First-principles data

ferroselite (FeSe₂) (+2% biaxial strain in the (010) plane) was studied in LDA+U, where its lowest optical phonon at the zone centre (negative if imaginary) equals 142.3 cm⁻¹.
ErVO₄ [I4̄m2, no. 119] was studied in PET-OMat-S (machine-learned potential), where its lowest optical phonon at the zone centre (negative if imaginary) equals -452.7 cm⁻¹.